DFT results

Within PET-OMat-S (machine-learned potential), HfTiN2 (hafnium titanium nitride) [P4/mmm] is found to have a GH of 141.1 GPa, an aggregate Young's modulus Y (VRH) of 358.7 GPa, an elastic stiffness coefficient c11 of 443.4 GPa, an elastic stiffness coefficient c12 of 208.1 GPa, an elastic stiffness coefficient c13 of 130.1 GPa and an elastic stiffness coefficient c33 of 526.5 GPa.